Simulation summary

| Compound | Symmetry | Case | Method | Remark | Result |
|---|---|---|---|---|---|
| freestanding (101)-oriented ZrO2 thin film 6 cation layers thick, cut from the ferroelectric orthorhombic Pca2_1 phase | - | polar axis c, with 3 H2O taken up on each face and 1 × (H⁺ taken off on the positive face and H⁺ added on the negative face) per 37 Å² cell | r2SCAN+rVV10 | not checked against measurements | average net cation charge from Bader analysis in cation layer 1, counted from the face with positive bound charge 2.68 e; average net cation charge from Bader analysis in cation layer 2, counted from the face with positive bound charge 2.69 e; average net cation charge from Bader analysis in cation layer 3, counted from the face with positive bound charge 2.68 e; average net cation charge from Bader analysis in cation layer 4, counted from the face with positive bound charge 2.68 e; average net cation charge from Bader analysis in cation layer 5, counted from the face with positive bound charge 2.68 e; average net cation charge from Bader analysis in cation layer 6, counted from the face with positive bound charge 2.68 e |
| a-TiO2 surface terminated by OH (4.1 nm⁻²), with Ru(dmbd)(CO)2 chemisorbed through loss of CO from Ru(dmbd)(CO)3 | - | reaction Ru(dmbd)(CO)2* + H2 → Ru(dmbd)(CO)2(H2) (which leaves the surface), 1.46 nm² cell, gas at 10 Pa | transition-state theory on r2SCAN+rVV10 | not checked against measurements; one patch of a glass that a learned potential made | log10(net TOF / s⁻¹) at 150 °C, without competing reactions -1.0; log10(net TOF / s⁻¹) at 250 °C, without competing reactions 0.0; log10(net TOF / s⁻¹) at 350 °C, without competing reactions 0.7; log10(net TOF / s⁻¹) at 450 °C, without competing reactions 1.2 |
| alpha-quartz silicon(IV) oxide | - | Sb at the Si position (Sb(Si)) | HSE06 | the host's gap may be too narrow; this method missed its lab check | (+1/0) donor level above the valence band 3.63 eV; (+1/0) donor level below the conduction band 4.19 eV; (0/−1) acceptor level above the valence band 3.96 eV; (0/−1) acceptor level below the conduction band 3.86 eV |
| oxygen vacancy in amorphous InGaZnO4 | - | 168-atom sample no. 6, Fermi level at the conduction band minimum, against ½O2 | r2SCAN | a learned potential made the glass; not checked against measurements | E_f + Em (lowest formation energy, long-range migration barrier), q = +2 3.44 eV |
| aqueous conversion of [ZnCl3(H2O)]⁻ (tetrahedral, singlet) to [ZnCl3(H2O)2]⁻ (trigonal bipyramidal, singlet) | - | balanced by liquid water | r2SCAN-D4/SMD//B3LYP-D4 with no outer waters | not checked against measurements | ΔG°(25 °C) 16.7 kJ mol⁻¹ |
| HCOOH* → CHOH* + O* on Mo(110) precovered with 6.2 O/nm² | - | 1.12 nm² cell | harmonic transition-state theory on rev-vdW-DF2 | this method missed its lab check on clean surfaces' barriers; the barrier may be too high, as the path starts above the reactants' lowest state; any barrier to entering the layer is left out | log10 of the probability of reaction per impinging gas molecule at 300 °C, provided the layer does not block it 0.0 |
| antipolar orthorhombic (Pbca) Hf0.5Zr0.5O2 with Y on 6.25% of the cation sites, Gd on 6.25% of the cation sites and compensating vacancies on 3.12% of the O sites | - | stress-free, one quasi-random Hf14Zr14Y2Gd2O62 cell | HSE06 on r2SCAN+rVV10 geometries | not checked against measurements | ΔE relative to the polar Pca2_1 phase 0.3 meV per formula unit |
| gas-phase ion-pair dissociation e⁻ + IrCl2(OH) → IrCl(OH)⁺ + Cl⁻ + e⁻ | - | - | ωB97M-V//ωB97X-D3(BJ) | not checked against measurements; a ground state's spin is unsure; spin-contaminated | thermodynamic threshold energy at 0 K 8.53 eV |
| an isolated pair of neutral Ar atoms | - | lowest electronic state found, head-on collision, by centre-of-mass energy | scalar-relativistic PBE0 | the same calculation in r2SCAN missed its lab check on noble gases' repulsion below 80 eV | minimum internuclear distance at a collision energy of 1000 eV 0.4554 Å; minimum internuclear distance at a collision energy of 3000 eV 0.2934 Å |
| Zr-alloyed BaTiO3 perovskite with 1 Zr on the Ti sublattice per 8 formula units | - | stress-free, space group R3m | r2SCAN+rVV10 | not checked against measurements | Ti effective coordination number 5; max. Ti displacement from ideal site 0.20 Å; average Zr bond length 2.090 Å; shortest Zr–X bond (X = any bonded atom) 2.075 Å; Zr effective coordination number 6; max. Zr displacement from ideal site 0.06 Å |
| gaseous Ga(MeCp)Me⁺ | - | singlet, cation of: methyl(methylcyclopentadienyl)gallium | ωB97X-D3(BJ) | - | ZPVE 4.073 eV |
| atomic C on CHC-precovered Rh(111) (4.0 CHC/nm²) | - | 1.01 nm² cell | RPBE//rev-vdW-DF2 | the same calculation in rev-vdW-DF2 missed its lab check on clean surfaces; the surface itself rearranges; the layer rearranges into a lower form than its reference | formation energy with CH4(g) and H2(g) as reference states 2.11 eV; coverage-induced change in adsorption energy from the clean surface (positive if weaker) 0.34 eV |
| amorphous 1:3:6 indium-gallium-zinc oxide | - | O atom (bonded to 2 Ga and 2 Zn; 3.21 Å from the defect) at an O vacancy (charge +2; the missing O was bonded to 1 In and 2 Zn; nearest metals In at 2.3 Å, Zn at 2.6 Å, Zn at 2.9 Å, Zn at 2.9 Å and Zn at 3.1 Å) | r2SCAN | not checked against measurements; a learned potential made the glass; without the cell's charged background, about 0.2 eV higher per unit of positive charge; with the core hole its sign may differ | initial-state O 1s binding energy relative to the average for oxygen in the defect-free film 0.74 eV; initial-state contribution to the O 1s binding energy shift, referenced to the same atom with no defect present 0.21 eV |
| diamond cubic Si | Fd-3m | N on Si's site next to interstitial O, in its lowest form at each charge | HSE06 | - | ΔV_rel (q = +1, EF = EV) -15.6 Å3; charge-state +1 relaxation volume, Fermi level pinned to the conduction band edge -18.5 Å3; min. slope of formation energy vs. (001) biaxial tensile strain across orientational variants of the defect, q = +1, EF = VBM 110 meV/%; max. slope of formation energy vs. (001) biaxial tensile strain across orientational variants of the defect, q = +1, EF = VBM 125 meV/%; dE_f/dε for uniaxial stress ∥ [110] (ε > 0 in tension, q = +1, EF = E_VBM, min. over orientations) 11 meV/%; max ∂E_form/∂ε for [110] uniaxial stress, tension positive, maximum taken over orientations, charge state q = +1, εF = VBM 106 meV/% |
| the gas-phase dissociative ionization e⁻ + Te(SH)2 → Te(SH)⁺ + SH + 2 e⁻ | - | - | ωB97M-V//ωB97X-D3(BJ) | not checked against measurements; a ground state's spin is unsure | thermodynamic threshold energy at 0 K 10.69 eV |
| isolated neutral Li–Ti atom pair | - | lowest electronic state found, spin-unrestricted | scalar-relativistic r2SCAN | - | ⟨S**2⟩ at r = 0.07 Å 8.76; ⟨S**2⟩ at r = 0.1 Å 8.75; ⟨S**2⟩ at r = 0.125 Å 8.75; ⟨S**2⟩ at r = 0.15 Å 0.75; ⟨S**2⟩ at r = 0.2 Å 0.75; ⟨S**2⟩ at r = 0.25 Å 0.75 |
| gas-phase ion-pair formation e⁻ + i-C3F7CN → CF3CFCN⁻ + CF3⁺ + e⁻ | - | parent molecule: heptafluoroisobutyronitrile | ωB97M-V//ωB97X-D3(BJ) | not checked against measurements | thermodynamic threshold energy at 0 K 9.72 eV |
| amorphous In-Ga-Zn oxide (In:Ga:Zn = 2:1:3) | - | Zn atom (with a share of the trapped electrons; neighbours O at 1.94, 2.03 and 2.05 Å; nearest metal In at 2.80 Å; 1.71 Å from the defect) at an O vacancy (charge 0; the missing O was bonded to 1 In, 1 Ga and 2 Zn; nearest metals Zn at 1.7 Å, In at 1.7 Å, Ga at 2.0 Å, Zn at 2.4 Å and Zn at 3.5 Å) | LAK ΔSCF on r2SCAN geometries | not checked against measurements; a learned potential made the glass; it may ionize in a larger cell; includes a lasting rearrangement of the glass | EB(Zn 2p) − ⟨EB(Zn 2p, defect-free film)⟩ 0.08 eV |
| wurtzite AlN alloyed with La at 16.7% of the cation sites | - | (0001) film at +3% biaxial strain, one quasi-random Al40La8N48 cell, single domain | LDA | the same calculation in r2SCAN+rVV10 missed its lab check | d33,eff of a clamped film along the film normal 7.78 pm/V |
| a free-standing (100) film of 6 cation layers cut from non-polar orthorhombic (Pbcn) Hf0.5Zr0.5O2 | - | indexed on a 4.9 × 5.7 × 5.2 Å cell, Hf and Zr in alternate planes, at +3% biaxial strain, bare | HSE06 on r2SCAN+rVV10 geometries | not checked against measurements; the k-mesh can miss a band edge | EA (bulk band edge, mean of both faces) 2.92 eV |
| bare NiAl(110) | - | C atom (bonded to 3 H and N; C-N 1.44 Å) of intact adsorbed Al(NMe2)3, coverage 1.08 per nm² | RPBE ΔSCF on r2SCAN+rVV10 geometries | not checked against measurements; the hole is probably overscreened in this small cell | core-level C 1s binding-energy shift (relative to C bonded to 3 H and N in gaseous Al(NMe2)3, after adding the adsorbate-free surface's work function) -1.30 eV |
| amorphous 10:1:1 indium-gallium-zinc oxide | - | In atom (bonded to 5 O and 1 H; to 6 O without the defect; 2.06 Å from the defect) at an O vacancy holding one H (charge +1; as H on metal; the missing O was bonded to 3 In; nearest metals In at 1.8 Å, In at 2.2 Å, In at 2.3 Å, In at 3.2 Å and In at 3.6 Å) | HSE06 on r2SCAN geometries | such values missed their lab check, which had only other elements; a learned potential made the glass | C_Q(¹¹⁵In) -159 MHz |
| aqueous-phase oxidation of Ga(OH)2(H2O)-AsH2 (a model cluster for GaAs) with H2O2 at the Ga-As bond | - | 3 further explicit waters, etchant at 1 mol/L, an alternative to the lowest path found, multistep oxidation | DLPNO-CCSD(T)/CBS//B3LYP-D4 plus ωB97M-V/SMD solvation | this method missed its lab check; the metal has fewer neighbors than in many solids, so may react far more easily than its film; the metal may hold too few waters; ωB97M-V's barriers on metals are below measured ones | ΔG‡ at 25 °C (maximum rise in G from the reactants or any prior minimum) 96.1 kJ mol⁻¹ |
| reactant complex of the gas-phase oxidative addition Ru(chd)(CO)2 + SiH2Cl2 → RuH(SiHCl2)(chd)(CO)2 | - | singlet; chd: 1,3-cyclohexadiene | r2SCAN-D4//ωB97X-D3(BJ) | not checked against measurements | 298 K enthalpy referenced to the isolated reactants -51.4 kJ mol⁻¹ |
| cleavage of the Ta–O bond by aqueous F⁻ in the TaO(OH)2-OTaO(OH)2 cluster model of Ta2O5 | - | 3 further explicit waters, etchant at 1 mol/L, a path on which the metal first binds the new group | ωB97M-V/C-PCM//B3LYP-D4 | this method missed its lab check; includes the metal's uptake of water; the metal may hold too few waters; forms with a further bridge, which can be much lower, were left out | ΔG of the reactant complex vs. separated reactants (25 °C) -97.3 kJ mol⁻¹; Gibbs free energy of the first transition state (Ta-F bond formation) relative to the separated reactants at 25 °C -80.0 kJ mol⁻¹; relative Gibbs energy ΔG of the intermediate (bond uncleaved, incoming non-water group bound to the metal, 25 °C, separated reactants as zero) -143.1 kJ mol⁻¹; Gibbs free energy change ΔG on going from the separated reactants to the second TS (Ta–O scission) at 25 °C -75.0 kJ mol⁻¹; Gibbs energy ΔG of the post-reactive complex relative to the reactants at infinite separation (25 °C) -122.9 kJ mol⁻¹ |
| gas-phase reaction cyclo[CH(SiH3)CHCHCHCH] → CpH + SiH2 | - | - | PBE0-D3(BJ) | the same calculation in ωB97M-V missed its lab check on main-group barriers | single-step activation enthalpy at 298 K 268.8 kJ mol⁻¹; activation entropy at 298 K and 1 bar (one step) 17 J/(mol K) |
| an isolated pair of neutral Li and Kr atoms | - | lowest electronic state found, relative to the separate atoms | scalar-relativistic ωB97M-V | not checked against measurements | interaction energy ΔE_int at 0.35 Å 677.8 eV; interaction energy ΔE_int at 0.4 Å 501.2 eV; interaction energy ΔE_int at 0.45 Å 373.7 eV; interaction energy ΔE_int at 0.5 Å 281.0 eV; interaction energy ΔE_int at 0.6 Å 165.4 eV; interaction energy ΔE_int at 0.7 Å 104.1 eV |
| monoclinic gallium sesquioxide | - | F–N complex (F(O)–N(O)), charge 0, on the O site with 3 Ga at 1.84 to 1.94 Å and the O site with 4 Ga at 1.87 to 2.07 Å, atom: F with 3 Ga at 1.88 to 2.25 Å, part of the defect | r2SCAN ΔSCF | such values missed their lab check, which had only other elements | F 1s binding energy minus that of fluorine substituting for oxygen in charge state +1 -0.71 eV; initial-state contribution to the F 1s core-level shift relative to substitutional F on the O site in charge state +1 -0.72 eV; final-state relaxation contribution to the F 1s BE shift (reference: F on the O sublattice at charge +1) 0.01 eV |
| amorphous Si3N4 with surface densities of 4.3 NH2 and 4.3 NH per nm² | - | SiH2I2 adsorbed, 1.16 nm² cell, gas at 10 Pa | transition-state theory on r2SCAN+rVV10 | not checked against measurements; one patch of a glass that a learned potential made; the adsorbed molecule has a nearly broken bond; the slab has a lower form | log10(equilibrium coverage) of the molecularly adsorbed species at 250 °C, as a fraction of sites and with reactions neglected -4.9 |
| polar orthorhombic (Pca21) HfO2 with Si on 9.38% of the cation sites | - | stress-free, one quasi-random Hf29Si3O64 cell | r2SCAN+rVV10 | not checked against measurements; the polar phase is strongly distorted; the cell is held, and may deform if free | mean high-frequency relative permittivity 4.59 |
| amorphous In-Ga-Zn oxide (In:Ga:Zn = 3:1:2) | - | O atom (bonded to 2 In and 1 Ga; 3.52 Å from the defect) at an O vacancy (charge +2; the missing O was bonded to 1 In, 1 Ga and 2 Zn; nearest metals Ga at 1.9 Å, In at 2.4 Å, Zn at 2.4 Å, Zn at 2.9 Å and Zn at 3.0 Å) | r2SCAN | not checked against measurements; a learned potential made the glass; includes a lasting rearrangement of the glass; without the cell's charged background, about 0.2 eV higher per unit of positive charge; with the core hole its sign may differ | initial-state O 1s binding energy relative to the average for oxygen in the defect-free film 0.23 eV; initial-state contribution to the O 1s binding energy shift, referenced to the same atom with no defect present 0.03 eV |
| interstitial Pb in amorphous Si3N4 | - | charge +2, mean over cells' lowest sites | r2SCAN | this method missed its lab check; a learned potential made the glass; the guest binds to a flaw of the glass in some cells | dNN of Pb 2.33 Å |